{"compound": "amorphous ternary oxide containing gallium and zinc in a mole ratio of 1 to 5", "system": "Zn atom (bonded to 4 O; to 5 O without the defect; 2.64 Å from the defect) at interstitial H (charge -1; as H on metal; nearest metals Zn at 1.8 Å, Zn at 1.8 Å, Zn at 2.6 Å, Zn at 2.8 Å and Zn at 2.8 Å)", "method": "LAK on r²SCAN geometries", "remark": "such values missed their lab check; a learned potential made the glass; usually not the lowest form at this charge; the sign means little, as η is near 1", "⁶⁷Zn C_Q [MHz]": 28.7}
{"compound": "amorphous In-Zn oxide (In:Zn = 1:1)", "system": "Zn atom (bonded to 5 O at 1.90 to 2.43 Å), defect-free, quenched sample 5", "method": "LAK on r²SCAN geometries", "remark": "such values missed their lab check; a learned potential made the glass", "⁶⁷Zn C_Q [MHz]": 23.1}
{"compound": "amorphous ternary oxide containing indium and zinc in a mole ratio of 1 to 3", "system": "Zn atom (bonded to 4 O at 1.93 to 2.07 Å), defect-free, quenched sample 5", "method": "r²SCAN with semicore states", "remark": "such values missed their lab check; a learned potential made the glass", "⁶⁷Zn C_Q [MHz]": 22.2}
{"compound": "amorphous In-Zn oxide (In:Zn = 5:1)", "system": "Zn atom (bonded to 4 O; 2.93 Å from the defect) at interstitial H (charge -1; as H on metal; nearest metals In at 1.8 Å, Zn at 1.9 Å, In at 2.8 Å, Zn at 2.9 Å and In at 2.9 Å)", "method": "HSE06 on r²SCAN geometries", "remark": "such values missed their lab check; a learned potential made the glass; usually not the lowest form at this charge; the sign means little, as η is near 1", "⁶⁷Zn C_Q [MHz]": -23.3}